{"compound": "a free-standing (001) film of 6 cation layers cut from polar orthorhombic (Pca21) Hf0.5Zr0.5O2", "system": "polar axis c, Hf and Zr in alternate planes, 1×2 cell, with 2 × (OH⁻ added on the positive face and H⁺ added on the negative face), doped with 1 Zn for Hf and 1 O vacancy per 53 Å² cell, dopants in the outermost cation layer at the polarization's positive face", "method": "r2SCAN+rVV10", "remark": "this method missed its lab check; the doped film is only metastable; the doped film is only metastable with the dopants in the middle; includes a rearrangement of a face with the dopants in the middle", "dopant segregation energy referenced to the mid-film site, negative when segregation is favored [eV per Zn]": -0.910}